First-principles data

According to HISS, C replacing O paired with a Cu interstitial in quartz (SiO₂) (P3₂21) (overall spin moment 1 μB when the defect charge is 0, 0 μB when it is -1, metastable arrangement when it is 0) has a configuration coordinate displacement ΔQ for the 0/-1 transition of 8.80 amu^½ Å and a maximum displacement of any atom between the q = 0 and q = -1 geometries of 0.88 Å.
At the DD-RSH-CAM level, interstitial Mn in MgZn7Se8 (F-43m) (an ordered alloy) (remark: a lower state may be missing; this method missed its lab check on levels) shows a photoluminescence linewidth at 300 K for recombination of a valence-band hole with the defect in charge state +1 of 0.55 eV.
According to PBEsol ΔSCF on r²SCAN+rVV10 geometries, a B atom (bonded to 3 C, and to O of the surface) of intact adsorbed BMe3 on a-HfO₂ with OH coverage of 6.7 nm⁻² (adsorbed at a surface density of 0.84 × 10¹⁴ per cm²) (remark: its lab check passed, but had no case like this; one small patch, and a learned potential made the glass) has a B 1s core-level binding energy (CLBE, from the surface's pre-adsorption vacuum level, aligned to one measured peak) of 193.13 eV.
At the r²SCAN+rVV10 level, a single Al adatom at a triangular-microfacet step edge (B step) on the (0001) face of Ru (remark: the slab's magnetism may be an artefact) shows a ΔE(terrace → step foot) of -0.755 eV.
At the r²SCAN level, polar orthorhombic (Pca21) HfO2 with La on 6.25% of the cation sites and compensating vacancies on 1.56% of the O sites ((111) film at -1% biaxial strain, one quasi-random Hf30La2O63 cell, uniform polarization reversal through the tetragonal structure) (remark: not checked against measurements; the tetragonal structure is distorted) shows a ferroelectric switching barrier of 75.6 meV per formula unit, an energy difference between the reversed and initial states at fixed dopant positions of 50.6 meV per formula unit and a half of the polarisation reversal 2P_s along the c-axis of 47.5 μC cm⁻².
At the r²SCAN level, Os replacing Ga in β-Ga₂O₃ (Ga site surrounded by 6 O atoms averaging 2.00 Å away, m_tot(q = +2) = 3 μB, m_tot(q = +1) = 2 μB) (remark: such energies were too low in their lab check) shows a classical (Franck-Condon) emission energy for radiative electron capture at charge +2 of 0.99 eV and a vertical photoionisation energy for electron release from charge state +1 of 2.60 eV.
At the r²SCAN+rVV10 level, a single Ge adatom on Ta(100) shows a shortest adatom–Ta bond length at the global-minimum site of 2.66 Å, a z_ad − z_top(clean) at the lowest-energy site of 1.35 Å, a Bader charge at the lowest-energy site of -1.14 e and an adatom local spin magnetic moment, magnitude, by Hirshfeld analysis at the energetically most favourable site of 0.00 Bohr magnetons.
According to LDA, polar orthorhombic (Pca21) HfO2 with Pr on 6.25% of the cation sites and compensating vacancies on 1.56% of the O sites (stress-free, one quasi-random Hf30Pr2O63 cell, lowest unconstrained path found for polarization reversal in 32 formula units) (remark: not checked against measurements) has a ferroelectric switching barrier of 44.4 meV per formula unit.
According to r²SCAN+rVV10//rev-vdW-DF2, the elementary step SiHF₃* → SiF₃* + H* on the Si-terminated ZrSi₂(021) surface, axes c < a < b (remark: the same calculation in rev-vdW-DF2 missed its lab check) has an activation energy from the adsorbed reactant of 0.23 eV and an apparent activation energy relative to the gas-phase reactant of -0.01 eV.
At the r²SCAN+rVV10 level, a Cl atom (bonded to 2 Zn of the surface) of reacted SiMe3Cl (split into C3H9Si (on F) and Cl (on Zn)) on fluorinated ZnO(10-10) (wurtzite) with F at 11.9 per nm² (adsorbed at a surface density of 0.75 × 10¹⁴ per cm²) (remark: the surface is metastable, as it has a lower form; other products may be lower) shows a minimum adsorbate–substrate bond length d(Cl–Zn) of 2.29 Å, a d_max(Cl–Zn) to the surface of 2.33 Å and a height z (z = 0 at the top heavy atom of the adsorbate-free surface) of 0.5 Å.
According to r²SCAN, Si replacing Al paired with a N monovacancy in AlN (aluminum nitride) (overall spin moment 1 μB when the defect charge is -1, 0 μB when it is -2, metastable arrangement when it is -1) (remark: one charge is never the lowest (negative U)) has a configuration coordinate displacement ΔQ for the -1/-2 transition of 2.37 amu^½ Å and a maximum displacement of any atom between the q = -1 and q = -2 geometries of 0.34 Å.
At the r²SCAN on HSE06 geometries level, Mg on Si's site next to O on C's site in 4H-SiC (P63mc) (4H polytype, charge -1, spin 1/2, on the hexagonal site of C and the quasi-cubic site of Si, about Cs symmetry, nucleus: O with 2 Si at 1.75 Å and 1 Mg at 2.05 Å, part of the defect, 2.59 Å from the atom with the most spin) shows a ¹⁷O quadrupolar coupling constant C_Q of -4.72 MHz and a Voronoi spin population of the atom of 0.031 electrons.
At the RPBE ΔSCF on r²SCAN+rVV10 geometries level, an O atom (bonded to 3 Ta of the surface) of reacted acetic acid (split into C2H3O (on Ta), O (on Ta) and H (on Ta)) on bare θ-TaN(0001), ending in Ta (coverage 1.12 per nm²) (remark: its lab check passed, but had no case like this; the surface is metastable, as it has a lower form; other products may be lower) shows an O 1s core-level binding energy (CLBE, Fermi-level reference, aligned to one measured peak) of 530.56 eV.
According to r²SCAN on HSE06 geometries, F replacing O paired with N replacing O in theta-Al₂O₃ (charge -1, spin 1/2, on the O site with 3 Al at a mean 1.83 Å and the O site with 4 Al at a mean 1.93 Å, about C1 symmetry, nucleus: O with 3 Al at 1.78 to 1.88 Å, 3.4 Å from the atom with the most spin) (remark: this charge is never the stable one; in a test radical the isotropic part was over 25% off the all-electron value) has an isotropic ¹⁷O hyperfine constant A_iso of -96.0 MHz and an anisotropic ¹⁷O hyperfine coupling constant b (A∥ = a + 2b) of -5.81 MHz.
At the r²SCAN level, an O atom (bonded to 1 Ga and 2 Zn; 3.39 Å from the defect) at interstitial H (charge -1; as a hydroxyl; nearest metals Zn at 2.6 Å, Ga at 2.6 Å, Zn at 2.7 Å, Zn at 2.8 Å and Ga at 2.9 Å) in a-Ga-Zn-O (cation ratio Ga:Zn = 1:1) (remark: such values missed their lab check; a learned potential made the glass; metals trap two of the electrons) shows a ¹⁷O quadrupolar coupling constant C_Q of 4.16 MHz and an EFG asymmetry parameter η of 0.34.
At the r²SCAN ΔSCF on r²SCAN+rVV10 geometries level, a surface Rh atom (bonded to 9 Rh, and to Cl and W of the adsorbate; 0.1 Å above the adsorbate-free surface's top heavy atom; one of 2 alike) beside the adsorbed product of the step WCl5 → WCl4* + Cl* on bare Rh(111) slab (adsorbed at a surface density of 1.01 × 10¹⁴ per cm²) (remark: its lab check passed, but had no case like this; the product may have lower forms) shows a Rh 3d5/2 core-level binding energy (CLBE, Fermi-level reference, aligned to one measured peak) of 307.00 eV, a ΔBE(Rh 3d5/2) vs. the substrate peak of -0.22 eV, an initial-state contribution to the substrate-referenced rhodium 3d5/2 binding-energy shift of -0.33 eV and a Rh 3d5/2 final-state shift vs. the substrate line of 0.11 eV.
At the r²SCAN level, an O atom (bonded to 4 In; 1.79 Å from the defect) at an O vacancy (charge +2; the missing O was bonded to 3 In; nearest metals In at 2.1 Å, In at 2.1 Å, In at 2.7 Å, Zn at 3.0 Å and In at 3.8 Å) in a-In-Zn-O (cation ratio In:Zn = 5:1) (remark: such values missed their lab check; a learned potential made the glass) shows a ¹⁷O quadrupolar coupling constant C_Q of 3.98 MHz and an EFG asymmetry parameter η of 0.63.
At the r²SCAN level, an In atom (bonded to 6 O; 2.70 Å from the defect) at interstitial H (charge +1; as a hydroxyl; nearest metals Zn at 2.4 Å, Zn at 2.4 Å, In at 2.7 Å, In at 2.9 Å and Ga at 3.0 Å) in In-Ga-Zn oxide (amorphous, 3:1:1 metal atomic ratio) (remark: such values missed their lab check, which had only other elements; a learned potential made the glass) shows a quadrupole coupling constant C_Q of ¹¹⁵In of -169 MHz and an EFG asymmetry parameter η of 0.81.
According to PBEsol on rescaled r²SCAN geometries, a self-supporting film (orientation (11-20), thickness 1.43 nm) of intermetallic Cu₂Al₃ (P-3m1) (at 300 K, for charge transport in the [1-100] direction in a slab of 7 atomic planes) (remark: not checked against measurements) has a ballistic-limit G/W (chemical potential shift Δμ = -0.2 eV) of 10.8 G₀/nm, a ballistic-limit G/W (chemical potential shift Δμ = -0.1 eV) of 9.96 G₀/nm, a ballistic-limit G/W (chemical potential shift Δμ = +0.1 eV) of 9.28 G₀/nm and a ballistic-limit G/W (chemical potential shift Δμ = +0.2 eV) of 9.68 G₀/nm.
According to r²SCAN with semicore states, an In atom (bonded to 6 O at 2.09 to 2.28 Å) in amorphous In-Ga oxide (In:Ga = 1:1) (defect-free, quenched sample 5) (remark: such values missed their lab check, which had only other elements; a learned potential made the glass) has a quadrupole coupling constant C_Q of ¹¹⁵In of -126 MHz.
According to PBEsol ΔSCF on r²SCAN+rVV10 geometries, an O atom (bonded to H and O, and to Zr of the surface; donating an H bond to O) of intact adsorbed H2O2 on bare monoclinic-phase ZrO₂ (-111) substrate (adsorbed at a surface density of 0.75 × 10¹⁴ per cm²) (remark: its lab check passed, but had no case like this; at best metastable, as a reacted form is lower; less sure, as electrons probably drifted into a level that the hole pulls down) has an O 1s core-level binding energy (CLBE, from the surface's pre-adsorption vacuum level, aligned to one measured peak) of 538.56 eV and a ΔBE(O 1s) vs. the substrate peak of 3.22 eV.
At the HSE level, charge-compensated Tm-doped tetragonal Hf₀.₅Zr₀.₅O₂ (P42/nmc) with Tm on 12.5% of cation sites and vacancies on 3.12% of O sites (cell and ions relaxed to zero stress, single Hf₁₄Zr₁₄Tm₄O₆₂ SQS cell) (remark: the same calculation in r2SCAN+rVV10 missed its lab check; the tetragonal cell is distorted, and is tetragonal only on average) shows an orientationally averaged static dielectric constant, clamped cell of 31.8, a smallest principal component of the clamped static dielectric tensor of 23.6, a middle principal static relative permittivity at fixed strain of 35.2 and a largest principal static dielectric constant at fixed strain of 36.5.
At the r²SCAN on HSE06 geometries level, Re on Ti's site in tetragonal SrTiO3 (I4/mcm) (charge +2, spin 1/2, about C1 symmetry, nucleus: Ti with 6 O at 1.89 to 2.01 Å, 3.95 Å from the atom with the most spin) (remark: some of the distortion may be the host's own) shows a Voronoi spin population of the atom of 0.022 electrons.
At the optB88-vdW on rev-vdW-DF2 geometries level, an ordered monolayer of the carboxylic acid C9H18O2 (R-COOH → RCOO* + ½ H2, R = octyl) on adsorbate-free Pt(111) surface (molecules packed at 5 per nm², 1 to a cell) (remark: not checked against measurements; noisy by about 0.05 eV) shows a work function Φ of the uncoated substrate of 5.99 eV.
At the ωB97M-V/SMD//B3LYP-D4 level, the second transition state in the aqueous cleavage of the Si-H bond of Si(SiH3)(OH)2-H (a cluster model of silicon) by F⁻ with NH4⁺ (3 further explicit waters, etchant at 1 mol/L, its parts already together, associative path; at this point: Si-H breaks and H transfer) shows a Si-H Wiberg bond order (bond to the leaving group) of 0.25, a central Si atomic charge (IAO) of 1.48 e and an IAO partial charge of the leaving hydrogen atom of -0.31 e.
At the ωB97M-V//r²SCAN+rVV10 level, AsH₃ on an initially clean (110) surface of InP (molecularly adsorbed at 0.68 per nm²) (remark: the same calculation in r2SCAN+rVV10 missed its lab check) shows an adsorption energy, defined as E(adsorbate/surface) − E(surface) − E(free adsorbate) of -0.67 eV.
At the rev-vdW-DF2//r²SCAN+rVV10 level, the reaction Zn* + 2 Cl* + Htfac(g) → Zn vacancy + ZnCl(tfac)(g) + HCl(g) (tfac = trifluoroacetylacetonate) at a top Zn atom (originally bonded to 4 Cl) on δ-ZnCl2(100) (1.82 nm² cell) (remark: r2SCAN+rVV10 missed its lab check on which materials etch) shows a ΔE_rxn per atom removed (overall reaction) of 2.46 eV.
According to PBEsol (partly with r²SCAN force constants) + T-matrix and Boltzmann transport, interstitial Al in MgO (Fm-3m) (charge +1, no free-carrier scattering) (remark: the same calculation in r2SCAN missed its lab check on dopants that give free carriers; the defect's scattering is probably a little low) has a defect concentration giving Δκ_L/κ_L,0 = −10% at 300 K of 9.9e+18 per cm³ and a defect concentration giving Δκ_L/κ_L,0 = −50% at 300 K of 1.3e+20 per cm³.
According to ωB97M-V/SMD//B3LYP-D4, the aqueous cleavage of the Si-N bond of SiF3-N(SiH3)2 (a cluster model of silicon nitride) by water (1 further explicit water, in pure water, associative path) (remark: this method missed its lab check) has an E_el(reactant complex) − E_el(separated reactants) of -18.8 kJ mol⁻¹, an electronic energy of the first intermediate (adduct) relative to the separated reactants of -32.7 kJ mol⁻¹, an electronic energy of the second transition state (2 hydrogen transfers) with respect to the isolated reactants of 6.2 kJ mol⁻¹, an electronic energy of the second intermediate (adduct) relative to the isolated reactants of -49.1 kJ mol⁻¹, an electronic energy of the silicon–nitrogen bond cleavage transition state (TS3) referenced to the infinitely separated reactants of -41.4 kJ mol⁻¹ and an electronic energy of the product complex relative to the isolated reactants of -72.8 kJ mol⁻¹.
At the G0W0@ωB97X-D3(BJ)//ωB97X-D3(BJ) level, gaseous Te(vinyl)2 (name: divinyltellurium) (remark: not checked against measurements) shows a binding energy of occupied level 8, counted from the highest, with levels of like energy grouped of 16.0 eV, a binding energy of occupied level 9, counted from the highest, with levels of like energy grouped of 17.8 eV, a binding energy of occupied level 10, counted from the highest, with levels of like energy grouped of 19.2 eV, a binding energy of occupied level 11, counted from the highest, with levels of like energy grouped of 20.4 eV, a binding energy of occupied level 12, counted from the highest, with levels of like energy grouped of 24.3 eV and a binding energy of occupied level 13, counted from the highest, with levels of like energy grouped of 24.7 eV.
At the r²SCAN with semicore states level, an O atom (bonded to 3 Ga at 1.84 to 2.03 Å) (the higher in coupling of 2 such) in a-In-Ga-O (cation ratio In:Ga = 1:5) (defect-free quenched configuration #3) (remark: such values missed their lab check; a learned potential made the glass) shows a ¹⁷O quadrupolar coupling constant C_Q of 5.36 MHz.
According to HSE, As replacing N paired with Li replacing Ga in GaN (gallium nitride) (charge -1, spin 1/2, about C3v symmetry, nucleus: N with 4 Ga at 1.94 to 1.96 Å, 3.46 Å from the atom with the most spin, mean of 3 alike) has a principal component of A(¹⁴N) with the smallest absolute value of 4.22 MHz, a ¹⁴N principal hyperfine coupling constant (middle by magnitude) of 4.27 MHz, a principal ¹⁴N hyperfine coupling constant of largest magnitude of 9.54 MHz and a part of the ¹⁴N hyperfine constant a_iso due to core-electron spin polarization of -1.67 MHz.